Computed values

According to r2SCAN+rVV10 on rev-vdW-DF2 geometries, an ordered monolayer of the phosphonic acid C10H6F17O3P (R-PO(OH)2 → RPO3H* + ½ H2, R = 1H,1H,2H,2H-perfluorodecyl) on bare TiN(100) surface (molecules packed at 3.74 per nm², 2 to a cell) (remark: not checked against measurements) has a reaction energy per molecule relative to the uncoated surface and gas-phase molecules (negative = favorable) of -4.02 eV and a substrate workfunction (WF) before SAM deposition of 2.78 eV.
At the optB88-vdW on rev-vdW-DF2 geometries level, an ordered monolayer of the alcohol C12H26O (R-OH → RO* + ½ H2, R = dodecyl) on clean copper (111) surface (molecules packed at 3.64 per nm², 1 to a cell) (remark: not checked against measurements) shows a reaction energy per molecule relative to the uncoated surface and gas-phase molecules (negative = favorable) of -1.60 eV.
According to optB88-vdW on rev-vdW-DF2 geometries, an ordered monolayer of the thiol C11H24S (R-SH → RS* + ½ H2, R = undecyl) on bare Ru(0001) (4.54 molecules per nm², 2 per cell) (remark: not checked against measurements) has a reaction energy per molecule relative to the uncoated surface and gas-phase molecules (negative = favorable) of -3.25 eV.
At the BEEF-vdW on rev-vdW-DF2 geometries level, an ordered monolayer of the alkyne C12H5F17 (R-C≡CH → RCC* + ½ H2, R = 1H,1H,2H,2H-perfluorodecyl) on clean tungsten (110) surface (molecules packed at 2.83 per nm², 1 to a cell) (remark: not checked against measurements) shows a reaction energy per molecule relative to the uncoated surface and gas-phase molecules (negative = favorable) of -4.18 eV and a substrate workfunction (WF) before SAM deposition of 5.07 eV.